Computed values

Be2Co3Si [P-3m1] by PBEsol → volume 9.0 Å³/atom
LiSiBO4 [I-4] by r2SCAN → density 2.77 g/cm³, energy above competing phases -8 meV/atom, cohesive energy 6.17 eV/atom
HfTi3Mo2 [Imm2] by PBE → net magnetic moment 0.00 μB/atom
FeCu3S4 [P21/m] by PBE → largest atomic moment 2.75 μB, magnetisation 0.00 T, size of the spin polarisation at Fermi level 0.0 %, lead of parallel spins over the best other order -208 meV per magnetic atom
CdBiO2I [Cc] by r2SCAN+rVV10 → density 7.46 g/cm³, cohesive energy 3.38 eV/atom
La2Ru2Cl [P-6m2] by r2SCAN+rVV10 → density 6.57 g/cm³, energy above competing phases 49 meV/atom, cohesive energy 5.52 eV/atom, states at Fermi level 0.52 per eV per atom
SnGaPd2 [P63/mmc] by the RPA on formation and cohesion (on PBEsol's orbitals) → cohesive energy by the RPA 3.80 eV per atom
rubidium hexafluorocobaltate(III) [C2/m] by r2SCAN+U → density 3.86 g/cm³, energy above competing phases 20 meV/atom
SrBiCrTcO6 [R3], double counting: following, kelvin: 600 by PBEsol+DMFT at 600 K → magnetic ions' share of the states at the poorer edge of the gap by DMFT, taken as 0 if there is no gap or a wide band sets it 49 %
Cu2SiS3 [Cmc21] by r2SCAN → volume 17.4 Å³/atom
RhLa [Pm-3m] by r2SCAN → net magnetic moment 0.00 μB/atom
praseodymium dodecaboride [Fm-3m] by PBE → volume 8.4 Å³/atom
CdCs4Sb2 [P63/mmc] by PBE → net magnetic moment 0.00 μB/atom
Ho3Hg [Pnma] by PBE → volume 29.0 Å³/atom
h-BC3 [P6/mmm] by r2SCAN+rVV10 → net magnetic moment 0.00 μB/atom
MnB3 [C2/m] by r2SCAN → volume 7.4 Å³/atom
scandium oxide [P-3m1] by HSE06 → formation energy -3.59 eV/atom; vs expt.: Sc2O3 (Ia-3): formation enthalpy = -455.4 kcal/mol (298 K)
CrRbTe2 [R3m] by r2SCAN+rVV10 (remark: the magnetic order is undecided) → largest atomic moment 3.24 μB, magnetisation 0.29 T, lead of parallel spins over the best other order 0.0 meV per magnetic atom
BiAuSr [P63mc] by r2SCAN → shear modulus 23 GPa, Young's modulus 59 GPa
MnLiO3 [C2/m] by r2SCAN+U → volume 10.1 Å³/atom
NaLi2AlF6 [P42/n] by r2SCAN+rVV10 → density 3.09 g/cm³, energy above competing phases 5 meV/atom, cohesive energy 4.82 eV/atom
Cs2UBr6 [I4/mmm] by r2SCAN+rVV10 → density 4.91 g/cm³, energy above competing phases 37 meV/atom, cohesive energy 3.71 eV/atom
Ge2Si7Cl [R-3m], start: r²SCAN by GW (G0W0 from r2SCAN) → calculated band gap 1.39 eV
YbNi2Ge2 [I4/mmm] by r2SCAN → volume 15.9 Å³/atom